1. Nb in Im-3m, free-standing 1.17 nm thick (110) film, 5 atomic layers, with 6.4 H atoms/nm² adsorbed in an ordered layer on the top face: r²SCAN adsorption height of H relative to the highest film atom 1.05 Å, shortest H(ads)–Nb interatomic distance 2.05 Å
2. titanium disilicide in Fddd, orthorhombic, isolated 0.87 nm thick (111) slab, axes labelled so that a is shortest and c longest, 14-layer slab, both surfaces Si-terminated, cut plane 0.28 Å above the next Si layer, 4.4 H atoms/nm² in an ordered overlayer on the upper surface: r²SCAN adsorption height of H relative to the highest film atom 0.31 Å, shortest H(ads)–Si interatomic distance 1.53 Å